Calculated properties

Task: estimate the a collision-limit estimate on PBE0-D3(BJ) result for the gas-phase reaction Ti(SiH3)(OMe)3 → Ti(SiH3)(OMe)2 + OMe (remark: not checked against measurements).
Answer: maximum possible log10 k∞ at 200 °C, k∞ in s⁻¹ -25.0, maximum possible log10 k∞ at 300 °C, k∞ in s⁻¹ -17.1 and maximum possible log10 k∞ at 400 °C, k∞ in s⁻¹ -11.6

Task: estimate the a collision-limit estimate on ωB97M(2)//PBE0-D3(BJ) result for the gas-phase reaction HfCl3(acac) → HfCl2(acac) + Cl (acac: acetylacetonato) (remark: not checked against measurements).
Answer: maximum possible log10 k∞ at 200 °C, k∞ in s⁻¹ -30.9, maximum possible log10 k∞ at 300 °C, k∞ in s⁻¹ -22.6 and maximum possible log10 k∞ at 400 °C, k∞ in s⁻¹ -16.8

Q: What does a collision-limit estimate on ωB97M-V//PBE0-D3(BJ) give for the gas-phase reaction Ir(C5Me5)(cod) → Ir(C5Me5) + cod (cod: 1,5-cyclooctadiene) (remark: not checked against measurements)?
A: The maximum possible log10 k∞ at 200 °C, k∞ in s⁻¹ is -32.1, the maximum possible log10 k∞ at 300 °C, k∞ in s⁻¹ is -22.7 and the maximum possible log10 k∞ at 400 °C, k∞ in s⁻¹ is -16.1.

Task: estimate the a collision-limit estimate on CCSD(T)//PBE0-D3(BJ) result for the gas-phase reaction ReMe(CO)5 → Re(CO)5 + Me (remark: not checked against measurements).
Answer: maximum possible log10 k∞ at 200 °C, k∞ in s⁻¹ -8.3, maximum possible log10 k∞ at 300 °C, k∞ in s⁻¹ -3.6 and maximum possible log10 k∞ at 400 °C, k∞ in s⁻¹ -0.3

Q: What does a collision-limit estimate on ωB97M-V//PBE0-D3(BJ) give for the gas-phase reaction SbMe2(OiPr) → SbMe2 + OiPr (remark: not checked against measurements)?
A: The maximum possible log10 k∞ at 200 °C, k∞ in s⁻¹ is -13.4, the maximum possible log10 k∞ at 300 °C, k∞ in s⁻¹ is -7.7 and the maximum possible log10 k∞ at 400 °C, k∞ in s⁻¹ is -3.7.

Task: estimate the a collision-limit estimate on CCSD(T)//PBE0-D3(BJ) result for the gas-phase reaction GaI2 → GaI + I (remark: not checked against measurements).
Answer: maximum possible log10 k∞ at 200 °C, k∞ in s⁻¹ 5.2, maximum possible log10 k∞ at 300 °C, k∞ in s⁻¹ 6.9 and maximum possible log10 k∞ at 400 °C, k∞ in s⁻¹ 8.1

Task: estimate the a collision-limit estimate on ωB97M(2)//PBE0-D3(BJ) result for the gas-phase reaction Ni(C2Me2)(CO)3 → Ni(CO)3 + butyne (C2Me2: 2-butyne, butyne: 2-butyne) (remark: not checked against measurements).
Answer: maximum possible log10 k∞ at 200 °C, k∞ in s⁻¹ 6.4, maximum possible log10 k∞ at 300 °C, k∞ in s⁻¹ 8.4 and maximum possible log10 k∞ at 400 °C, k∞ in s⁻¹ 9.7

Q: What does a collision-limit estimate on ωB97M-V//PBE0-D3(BJ) give for the gas-phase reaction Si(NMe2)3(O2CH) → Si(NMe2)3 + O2CH (remark: not checked against measurements)?
A: The maximum possible log10 k∞ at 200 °C, k∞ in s⁻¹ is -39.8, the maximum possible log10 k∞ at 300 °C, k∞ in s⁻¹ is -29.3 and the maximum possible log10 k∞ at 400 °C, k∞ in s⁻¹ is -22.0.

Q: What does a collision-limit estimate on r2SCAN-D4//PBE0-D3(BJ) give for the gas-phase reaction NiCl2(SMe2) → NiCl2 + Me2S (remark: not checked against measurements)?
A: The maximum possible log10 k∞ at 200 °C, k∞ in s⁻¹ is 4.2, the maximum possible log10 k∞ at 300 °C, k∞ in s⁻¹ is 6.4 and the maximum possible log10 k∞ at 400 °C, k∞ in s⁻¹ is 7.9.

Q: What does a collision-limit estimate on ωB97M-V//PBE0-D3(BJ) give for the gas-phase reaction TaCl2(NH2)3 → TaCl2(NH2)2 + NH2 (remark: not checked against measurements)?
A: The maximum possible log10 k∞ at 200 °C, k∞ in s⁻¹ is -19.3, the maximum possible log10 k∞ at 300 °C, k∞ in s⁻¹ is -12.7 and the maximum possible log10 k∞ at 400 °C, k∞ in s⁻¹ is -8.0.

Q: What does a collision-limit estimate on ωB97M(2)//PBE0-D3(BJ) give for the gas-phase reaction W(NtBu)2Me2 → W(NtBu)2Me + Me (remark: not checked against measurements)?
A: The maximum possible log10 k∞ at 200 °C, k∞ in s⁻¹ is -18.1, the maximum possible log10 k∞ at 300 °C, k∞ in s⁻¹ is -11.7 and the maximum possible log10 k∞ at 400 °C, k∞ in s⁻¹ is -7.2.

Task: estimate the a collision-limit estimate on CCSD(T)//PBE0-D3(BJ) result for the gas-phase reaction MnI2 → MnI + I (remark: not checked against measurements).
Answer: maximum possible log10 k∞ at 200 °C, k∞ in s⁻¹ -17.8, maximum possible log10 k∞ at 300 °C, k∞ in s⁻¹ -11.8 and maximum possible log10 k∞ at 400 °C, k∞ in s⁻¹ -7.6

Q: What does a collision-limit estimate on CCSD(T)//PBE0-D3(BJ) give for the gas-phase reaction RhCp(CO)(CNMe) → RhCp(CO) + CNMe (CNMe: methyl isocyanide) (remark: not checked against measurements; a ground state's spin is unsure)?
A: The maximum possible log10 k∞ at 200 °C, k∞ in s⁻¹ is -8.4, the maximum possible log10 k∞ at 300 °C, k∞ in s⁻¹ is -3.9 and the maximum possible log10 k∞ at 400 °C, k∞ in s⁻¹ is -0.7.

Task: estimate the a collision-limit estimate on ωB97M-V//PBE0-D3(BJ) result for the gas-phase reaction HfF4(NH2Me) → HfF4 + MeNH2 (remark: not checked against measurements).
Answer: maximum possible log10 k∞ at 200 °C, k∞ in s⁻¹ 5.3, maximum possible log10 k∞ at 300 °C, k∞ in s⁻¹ 7.4 and maximum possible log10 k∞ at 400 °C, k∞ in s⁻¹ 8.9

Task: estimate the a collision-limit estimate on r2SCAN-D4//PBE0-D3(BJ) result for the gas-phase reaction Zr(MeCp)Br3 → Zr(MeCp)Br2 + Br (remark: not checked against measurements).
Answer: maximum possible log10 k∞ at 200 °C, k∞ in s⁻¹ -26.2, maximum possible log10 k∞ at 300 °C, k∞ in s⁻¹ -18.6 and maximum possible log10 k∞ at 400 °C, k∞ in s⁻¹ -13.2

Task: estimate the a collision-limit estimate on ωB97M(2)//PBE0-D3(BJ) result for the gas-phase reaction GeMe3(OSiMe3) → GeMe3 + OSiMe3 (remark: not checked against measurements).
Answer: maximum possible log10 k∞ at 200 °C, k∞ in s⁻¹ -32.7, maximum possible log10 k∞ at 300 °C, k∞ in s⁻¹ -23.6 and maximum possible log10 k∞ at 400 °C, k∞ in s⁻¹ -17.2

Q: What does a collision-limit estimate on r2SCAN-D4//PBE0-D3(BJ) give for the gas-phase reaction BCl2(NEtMe) → BCl2 + NEtMe (remark: not checked against measurements)?
A: The maximum possible log10 k∞ at 200 °C, k∞ in s⁻¹ is -33.1, the maximum possible log10 k∞ at 300 °C, k∞ in s⁻¹ is -23.9 and the maximum possible log10 k∞ at 400 °C, k∞ in s⁻¹ is -17.4.

Task: estimate the a collision-limit estimate on ωB97M-V//PBE0-D3(BJ) result for the gas-phase reaction LaCp3(PMe3) → LaCp3 + PMe3 (remark: not checked against measurements).
Answer: maximum possible log10 k∞ at 200 °C, k∞ in s⁻¹ 9.0, maximum possible log10 k∞ at 300 °C, k∞ in s⁻¹ 10.7 and maximum possible log10 k∞ at 400 °C, k∞ in s⁻¹ 11.9

Task: estimate the a collision-limit estimate on PBE0-D3(BJ) result for the gas-phase reaction VBr4 → VBr3 + Br (remark: not checked against measurements).
Answer: maximum possible log10 k∞ at 200 °C, k∞ in s⁻¹ -8.3, maximum possible log10 k∞ at 300 °C, k∞ in s⁻¹ -3.8 and maximum possible log10 k∞ at 400 °C, k∞ in s⁻¹ -0.7

Task: estimate the a collision-limit estimate on PBE0-D3(BJ) result for the gas-phase reaction AsI → As + I (remark: not checked against measurements).
Answer: maximum possible log10 k∞ at 200 °C, k∞ in s⁻¹ -9.0, maximum possible log10 k∞ at 300 °C, k∞ in s⁻¹ -5.0 and maximum possible log10 k∞ at 400 °C, k∞ in s⁻¹ -2.1

Q: What does a collision-limit estimate on r2SCAN-D4//PBE0-D3(BJ) give for the gas-phase reaction HfCp2(OEt)2 → HfCp2(OEt) + OEt (remark: not checked against measurements)?
A: The maximum possible log10 k∞ at 200 °C, k∞ in s⁻¹ is -22.8, the maximum possible log10 k∞ at 300 °C, k∞ in s⁻¹ is -15.1 and the maximum possible log10 k∞ at 400 °C, k∞ in s⁻¹ is -9.8.

Q: What does a collision-limit estimate on ωB97M-V//PBE0-D3(BJ) give for the gas-phase reaction GeMe3(OH) → GeMe2(OH) + Me (remark: not checked against measurements)?
A: The maximum possible log10 k∞ at 200 °C, k∞ in s⁻¹ is -18.2, the maximum possible log10 k∞ at 300 °C, k∞ in s⁻¹ is -11.8 and the maximum possible log10 k∞ at 400 °C, k∞ in s⁻¹ is -7.3.

Task: estimate the a collision-limit estimate on r2SCAN-D4//PBE0-D3(BJ) result for the gas-phase reaction Cr(CO)5(SMe2) → Cr(CO)4(SMe2) + CO (remark: not checked against measurements).
Answer: maximum possible log10 k∞ at 200 °C, k∞ in s⁻¹ -0.1, maximum possible log10 k∞ at 300 °C, k∞ in s⁻¹ 3.1 and maximum possible log10 k∞ at 400 °C, k∞ in s⁻¹ 5.3

Task: estimate the a collision-limit estimate on ωB97M-V//PBE0-D3(BJ) result for the gas-phase reaction GaEtCl2 → GaEtCl + Cl (remark: not checked against measurements).
Answer: maximum possible log10 k∞ at 200 °C, k∞ in s⁻¹ -29.2, maximum possible log10 k∞ at 300 °C, k∞ in s⁻¹ -21.1 and maximum possible log10 k∞ at 400 °C, k∞ in s⁻¹ -15.3